crystal, case, theory, remark, result
"gas-phase DEA of Fe(CO)3(OH2) to CO + Fe(CO)2(OH2)⁻, the anion being a loosely bound complex of its pieces", -, CCSD(T)//ωB97X-D3(BJ), not checked against measurements; some of this molecule's thresholds have a large triples correction; spin-contaminated; a ground state's spin is unsure, reaction threshold energy from thermochemistry at 0 K 1.08 eV
reconstructed amorphous Al2O3 with F, "recoil ejection of AlF from the surface, kick along the outward normal to the group AlF as a whole, which has 3 Al-O bonds to the surface and whose Al lies 1.40 Å below the highest atom, 1.11 nm² cell at 0 K, one trajectory after a recoil of 18.28 eV", r2SCAN molecular dynamics, a learned potential made the glass, magnetic moment summed over the atomic spheres of the AlF at 62.06 fs 0.29 μ_B; magnetic moment summed over the atomic spheres of the AlF at 76.72 fs 0.15 μ_B
reaction Rh(C2H4)2(acac)* → Rh(CH3C(O)CHC(CH2)O)(C2H4)2* + H* on Rh(211) precovered with 11.2 H per nm², "1.78 nm² cell, acac: acetylacetonate", optB88-vdW//rev-vdW-DF2, the same calculation in rev-vdW-DF2 missed its lab check on clean surfaces' barriers, "forward barrier Ea,fwd, referenced to the adsorbed reactant 0.46 eV"
non-crystalline In-Ga oxide of metal composition In:Ga = 2:1, "Ga atom (bonded to 5 O at 1.83 to 2.29 Å), defect-free, quenched sample 5", r2SCAN with semicore states, such values missed their lab check; a learned potential made the glass, ⁷¹Ga C_Q 16.2 MHz